Computed values

compound	symmetry	case	method	remark	electron affinity [eV]	lab value
Cd1 Cl2	R-3m, rhombohedral	2D sheet, 1 layer	r2SCAN+D3(BJ)	-	3.68	-
Si2CN4	Aea2	(100) surface, 13.8 Å film	HSE06@PBE	-	2.35	-
S1 Se1 Zr1	P-3m1, trigonal	2D sheet, 2 layers	PBE+D3(BJ)	-	5.75	-
MgTe	Fm-3m	(001) surface, 17.9 Å film	HSEsol	-	4.25	-
ordered InSe0.5S0.5	Pm, monoclinic	2D sheet, 2 layers	PBEsol+D3(BJ)	-	4.67	-
lonsdaleite (C)	P63/mmc, hexagonal	(10-11) surface, 16.4 Å film, hydrogen-capped	PBE+D3	-	0.85	-
Hf2 S6 Ti1	C2/m, monoclinic	2D sheet, 1 layer	HSE06	-	5.25	-
Ca2 I1 N1	R-3m, rhombohedral	(11-20) surface, 7.5 Å film	RPBE	-	1.98	-
InGa2N3	Cm	(010) surface, 5.0 Å film	PBE+D3(BJ)	-	4.30	-
Al2O3	R3m	(11-20) surface, 9.0 Å film	HSE06	-	2.68	Al2O3 (phase not stated): electron affinity 1.92 eV
Ta2O5	Pmmn	(100) surface, 5.8 Å film	PBE	-	3.93	Ta2O5 (phase not stated): electron affinity 3.3 eV
ordered Sn0.5Ge0.5	F-43m, cubic	(1 1 0) surface, 4.4 Å film, hydrogen-capped	PBE	-	3.52	-
ordered Zr0.5Ti0.5Se2	-	2D sheet	PBEsol	-	5.33	-
KSbSe2	P2/c	(001) surface, 18.8 Å film	HSE06@PBE	-	3.62	-
ordered Mg0.5Zn0.5O	P3m1, trigonal	(11-20) surface, 6.5 Å film	PBE	-	3.13	-
S1 Sb2 Se1 Te1	Pm, monoclinic	2D sheet, 2 layers	HSE06@PBE	doubtful	4.23	-